Computed values

1. subsurface Si interstitial at the Al-terminated Al$_3$Ti(110) surface, 1.4 Si atoms/nm², most stable site up to 2.15 Å deep: RPBE on rescaled rev-vdW-DF2 geometries (remark: the same calculation in rev-vdW-DF2 missed its lab check on pure metals; metastable, as a structure with a displaced host atom lies over 1 eV lower; reference state: metastable, as a structure with a displaced host atom lies lower) energy relative to adsorbed Si 1.46 eV